DFT results

compound & symmetry & system & functional & result \\
\hline
ThCr$_2$B$_6$ & #71 & uniaxially strained by -1% along [001] & DFT-r2SCAN & longest distance from Th to its first shell of neighbours 3.526 Å; mean transverse strain 0.205 % \\
ThGa & #62 & uniaxially strained by +1.5% along [001] & DFT-r2SCAN & longest distance from Th to its first shell of neighbours 3.323 Å; mean transverse strain -0.408 % \\
ThAl & #63 & - & DFT-r2SCAN & longest distance from Th to its first shell of neighbours 3.326 Å \\